First-principles data

With r²SCAN, we obtain for ReC in Pm-3m, No. 221 an atomic volume of 11.6 Å³/atom.